crystal & space group & case & functional & largest screened d-shell local moment in the paramagnetic phase [μB] & max. instantaneous d moment [μB] & quasiparticle mass enhancement \\
\hline
tetragonal Ti$_{6}$C$_{2}$O & P4$_{2}$/mnm, tetragonal & - & PBEsol+DMFT & 0.093 & 1.589 & 1.192 \\
TiIrGe & P-6m2 & (11-20) surface, 4.2 Å film & PBEsol+DMFT & 0.166 & 1.591 & 1.115 \\